First-principles data

Crystal & System & Theory & Remark & Result \\
\hline
gas-phase reaction Al(CH3O)Cl2 → Al(CH3O)Cl + Cl & - & a collision-limit estimate on ωB97M(2)//PBE0-D3(BJ) with Lindemann falloff & not checked against measurements & lg(k_upper / s⁻¹) at 300 °C, 100 Pa of N₂ -27.3 \\
the reaction cyclo[CH2CH2CHCHCH]* → CpH* + H* on Si-terminated HfSi(210) (axes b < c < a) & - & RPBE//rev-vdW-DF2 & not checked against measurements & energy of reaction with all species adsorbed separately 0.26 eV \\
a-In₂O₃ & O atom (bonded to 4 In; 2.78 Å from the defect) (the higher in shift of 2 such) at interstitial H (charge -1; as H on metal; nearest metals In at 1.8 Å, In at 2.3 Å, In at 2.5 Å, In at 2.5 Å and In at 3.2 Å) & DFT-r2SCAN & not checked against measurements; a learned potential made the glass; usually not the lowest form at this charge; without the cell's charged background, about 0.2 eV higher per unit of positive charge; with the core hole its sign may differ & ΔEB(O 1s, initial state) with respect to the pristine-film O average 0.06 eV; initial-state oxygen 1s core-electron binding energy minus that of the same atom without the defect -0.08 eV \\
tetragonal (P42/nmc) Hf0.5Zr0.5O2 with Al on 3.12% of the cation sites and F on 1.56% of the anion sites & stress-free, one quasi-random Zr16Hf15AlO63F cell & DFT-HSE06 & not checked against measurements; the tetragonal cell is distorted, and is tetragonal only on average & average high-frequency dielectric constant ε∞ 4.48 \\
a-InGaZnO₄ obtained at a quenching rate of 270 K ps⁻¹ & O atom (bonded to 2 In and 2 Ga; 2.70 Å from the defect) at interstitial H (charge -1; as a hydroxyl; nearest metals Ga at 2.5 Å, Zn at 2.6 Å, Zn at 2.7 Å, In at 2.7 Å and Zn at 2.8 Å) & HSE06 on r2SCAN geometries & such values missed their lab check; a learned potential made the glass; it may ionize in a larger cell; metals trap two of the electrons, and in HSE06 such forms are almost never as stable as charge +1; includes a lasting rearrangement of the glass & ¹⁷O quadrupole coupling constant (C_Q) 4.42 MHz \\
amorphous InGaZnO_x (In/Ga/Zn molar ratio 5/1/6) & In atom (neighbours O at 2.05, 2.13, 2.18, 2.20 and 2.27 Å; H at 2.09 Å; nearest metal Zn at 3.02 Å; 2.09 Å from the defect) at interstitial H (charge 0; as H on metal; nearest metals Zn at 1.8 Å, Zn at 1.9 Å, In at 2.1 Å, Zn at 2.1 Å and In at 3.2 Å) & LAK on r2SCAN geometries & a learned potential made the glass; the structure isn't a minimum in HSE06; the isotropic part lacks core polarization; this form is never the stable one in HSE06 & isotropic hyperfine interaction with the indium-115 nucleus -83.0 MHz; A_min(¹¹⁵In) (hyperfine principal value of smallest magnitude) -66.0 MHz; intermediate-magnitude principal value of the ¹¹⁵In hyperfine tensor -88.0 MHz; ¹¹⁵In hyperfine interaction along the principal axis of strongest coupling -94.0 MHz \\
amorphous Si3N4 with 4.3 NH2 and 4.3 NH per nm² & surface N atom (bonded to H and Si, and to O of the adsorbate; 0.6 Å below the adsorbate-free surface's top heavy atom) beside adsorbed atomic O, coverage 0.86 per nm² & PBEsol ΔSCF on r2SCAN+rVV10 geometries & its lab check passed, but had no case like this; one small patch, and a learned potential made the glass; the surface is metastable, as it has a lower form; a bond of the surface opens; less sure, as electrons probably drifted into a level that the hole pulls down & N 1s XPS binding energy referred to the vacuum level of the surface before adsorption and calibrated to a single measured peak 403.24 eV; EB(N 1s) − EB(substrate N 1s) 2.08 eV \\
As_2O≡Ga• defect near the interface of Al₂O₃ on cation-ended In₀.₅Ga₀.₅As(001) & 0.5 Å into the In0.5Ga0.5As from interface 2, the lower cation-terminated (001) face of In0.5Ga0.5As against Al2O3, total charge 0, reaction: Ga-H + H2O → Ga-OH + H2 & RPBE + transition-state theory with a kT/h prefactor & one path at one site in one model; an end point may not be fully relaxed; more than one step, with one saddle converged; not checked against measurements & log10 of the forward rate constant (s⁻¹) from the ZPE-corrected barrier at 125 °C 5.5; log10 of the forward rate constant (s⁻¹) from the ZPE-corrected barrier at 400 °C 8.8 \\